With LDA, we obtain for PbSnTe<sub>2</sub> (space group R3m) (+1.2% uniaxial strain along [1-100]) an energy relative to the unstrained cell of 0.620 meV/atom and a uniaxial stress, positive in tension of 0.516 GPa.

Calculations on C15 NbCr2 (space group Fd-3m) (+1.2% uniaxial strain along [110]) with PET-OMat-S (machine-learned potential) yield an energy relative to the unstrained cell of 0.998 meV/atom and a uniaxial stress, positive in tension of 1.922 GPa.